[r²SCAN on HSE06 geometries] hexagonal La2O3, Ge replacing La complexed with N replacing O, charge +1, spin 1/2, on the O site with 4 La at a mean 2.39 Å, about C1 symmetry, nucleus: La with 6 O at 2.33 to 2.64 Å and 1 N at 3.26 Å, 3.26 Å from the atom with the most spin (remark: this charge is never the stable one; the isotropic part lacks core polarization): A_iso(¹³⁹La) = -6.63 MHz, axial component T of the ¹³⁹La A-tensor (A∥ = a_iso + 2T) = 0.76 MHz